Simulation summary

InLiP2Se6 in No. 163 | r2SCAN+rVV10 | modulus of rigidity 17 GPa | modulus of elasticity in tension 43 GPa
H2K2TeZn in No. 59 | r2SCAN+rVV10 | modulus of rigidity 9 GPa | modulus of elasticity in tension 23 GPa
PdTe2 in P-3m1 | DFT-r2SCAN | modulus of rigidity 22 GPa | modulus of elasticity in tension 58 GPa
AlPSZn in No. 26 | DFT-r2SCAN | modulus of rigidity 42 GPa | modulus of elasticity in tension 108 GPa
BiO8SbSc2 in No. 8 | r2SCAN+rVV10 | modulus of rigidity 84 GPa | modulus of elasticity in tension 219 GPa
K2MnPt9Si5 in No. 5 | DFT-r2SCAN | modulus of rigidity 36 GPa | modulus of elasticity in tension 98 GPa
F2O9Pb2Ti4 in No. 12 | DFT-r2SCAN | modulus of rigidity 61 GPa | modulus of elasticity in tension 157 GPa
Mg7Nb18O36 in No. 164 | DFT-r2SCAN | modulus of rigidity 74 GPa | modulus of elasticity in tension 182 GPa